We ran DFT-r2SCAN on Ag2Al2S3Te in C2, #5 and found that its formation energy is -0.77 eV per atom.

We ran DFT-r2SCAN on C7PdSi4V20 in Cmm2, #35 and found that its formation energy is -0.48 eV per atom.

When Cl32Li24Mn3Sn in I4/mmm, #139 is calculated with r2SCAN+U, the formation energy is -1.93 eV per atom.

We ran r2SCAN+rVV10 on BiHgSb in C2/m, #12 and found that its formation energy is 0.05 eV per atom.

We ran DFT-r2SCAN on Zr2Ni2Si3 in Cmcm and found that its formation energy is -0.83 eV per atom.

When PbTe3 in P4/mmm, #123 is calculated with r2SCAN+rVV10, the formation energy is -0.18 eV per atom.

When Ca3O32SrV12 in C2/m, #12 is calculated with DFT-HSE06, the formation energy is -2.65 eV per atom.

When Nb5GaC2 in Immm is calculated with DFT-r2SCAN, the formation energy is -0.38 eV per atom.

When Cu2GeMgTe4 in I-42m, #121 is calculated with DFT-HSE06, the formation energy is -0.40 eV per atom.

We ran DFT-r2SCAN on Ca3MgPt8 in R3m, #160 and found that its formation energy is -0.93 eV per atom.

We ran DFT-r2SCAN on tantalum monophosphide in I41md, #109 and found that its formation energy is -1.02 eV per atom.

We ran BEEF-vdW on TaW7 in Im-3m, #229 and found that its formation energy is -0.05 eV per atom.

We ran DFT-r2SCAN on skutterudite iron triantimonide and found that its formation energy is 0.05 eV per atom.

When mitrofanovite Pt3Te4 in R-3m is calculated with r2SCAN+rVV10, the formation energy is -0.41 eV per atom.

We ran DFT-r2SCAN on I6O18RbTl3 in P-1, #2 and found that its formation energy is -0.57 eV per atom.

We ran DFT-r2SCAN on AlB2BiO6 in C2, #5 and found that its formation energy is -2.46 eV per atom.